First-principles data

Within transition-state theory on optB88-vdW//r²SCAN+rVV10 (no better than guessing on published processes), the initial uptake of tricarbonyl(trimethylenemethane)ruthenium after the inhibitor benzotriazole (100 Pa; a layer with a one-molecule gap in each cell wherever it stays) on clean Ru(0001) compared with amorphous SiO2 with an OH density of 4.1 nm⁻² (precursor at 10 Pa) (remark: r2SCAN+rVV10 missed its lab check on sticking probabilities; first steps on ideal surfaces, not a film's selectivity; one patch of a glass that a learned potential made; the reference surface relaxed to a lower form; the slab has a lower form; this approach missed its lab check on selectivity; uptake on Ru(0001) may be too high; uptake on SiO2 may be too low) is found to have a log10 of the ratio of the uptake rate on Ru(0001) to that on SiO2 at 150 °C of 4.6 and a log10 of the ratio of the uptake rate on Ru(0001) to that on SiO2 at 250 °C of 11.0.